First-principles data

r2SCAN run on TiCrAl6 (P4/mmm), (001) surface, ending in CrAl over 2 Al finished: work function = 4.23 eV
DD-RSH-CAM run on ZnAs₂ (P4₃2₁2), As-site O, Wyckoff site 8b, x = 0.0, y = 0.98, z = 0.87 finished: transition level above valence band (+1/0) = 0.83 eV, transition level below conduction band (+1/0) = 0.90 eV, transition level above valence band (0/-1) = 0.94 eV, transition level below conduction band (0/-1) = 0.79 eV
r2SCAN+rVV10 run on MgHg₂Te₃ (110) surface (Cmc2₁), outermost layer MgHgTe₂, subsurface Hg₂Te₂, from the bulk band edges finished: electron affinity = 4.54 eV
r2SCAN run on ilmenite-type ZnSnO₃, single Sn ↔ Zn site swap, charge: 0 finished: energy to exchange two nearby atoms = -0.03 eV
r2SCAN run on CuScW₂O₈ (010) surface (P-1), outermost layer half a layer of Cu, subsurface O finished: tensile surface stress averaged over directions = 0.3 N/m
r2SCAN run on BiCrO4F (C2/m), (110) surface, ending in F over O finished: tensile surface stress averaged over directions = 0.1 N/m
r2SCAN run on Co5Al4Si (P4/mmm), (100) surface, ending in Al4Si over 5 Co finished: work function = 3.91 eV
r2SCAN run on cementite-type Cr₃C (010) surface, outermost layer Cr, subsurface CrC finished: work function = 4.18 eV
r2SCAN run on α-LaB₃O₆ (110) surface, outermost layer O, subsurface O and B finished: filled surface states above valence top = 0.55 eV, tensile surface stress averaged over directions = 1.2 N/m
r2SCAN with HSE06 band edges run on cubic Sc2O3 (Ia-3), Cl on O's site finished: zero phonon line (hole capture at charge 0) = 4.89 eV, relaxation energy (hole capture at charge 0) = 1.10 eV, mean phonon energy (hole capture at charge 0) = 60 meV, lower bound on the Huang Rhys factor (hole capture at charge 0) = 18.2, classical barrier to nonradiative capture (hole capture at charge 0) = 3.25 eV, emission peak if radiative (hole capture at charge 0) = 3.78 eV
HSE06 run on GaAs (F-43m), interstitial B diffusion, zinc-blende, q=+1 finished: migration barrier (in all three dimensions) = 0.88 eV
HSE06 run on jeremejevite Al₆(BO₃)₅F₃ (0001) surface, outermost layer BO₃, subsurface 3 Al, from the bulk band edges finished: ionization potential = 9.24 eV